Simulation summary

According to r2SCAN+U, Fe₂NiO₄ in R3m has a mean atomic volume of 11 Å³ per atom.
At the r2SCAN+rVV10 level, Li₅O₄ in C2/m (remark: the magnetic order is undecided) shows a total magnetic moment per atom of 0.1 μB/atom.